Calculations on vanadium molybdenum chloride (V<sub>2</sub>MoCl<sub>7</sub>) (space group Cc, monoclinic) with r2SCAN+U+rVV10 yield a mean atomic volume of 22.1 Å³ per atom.